Calculated properties

formula, space group, functional, result
ordered NdTa0.25Nb0.75O4, "P2, #3", "r²SCAN, at 300 K with vibrations", phonon-corrected volume V at room temperature from the r2SCAN meta-GGA 13.56 A^3/atom
ThYSb2, "R-3m, #166", r²SCAN, V/N 31 A^3/atom
Ga3CaLi, "R-3m, #166", r²SCAN, net magnetization 0.0 μ_B/atom
Th2Na2P3F, "R3m, #160", r²SCAN, net magnetization 0.0 μ_B/atom